Computed values

compound, symmetry, system, functional, remark, result
Ca2Pd2Bi, -, "(100) film, about 8 Å thick (on the ordered crystal's own axes), with Ba for the outermost Ca", PBEsol, doubtful, density of states within about 0.2 eV of the Fermi energy 0.411 states/eV per atom
CaY3Bi4, P2/c, -, PBEsol, -, formation energy -0.89 eV atom⁻¹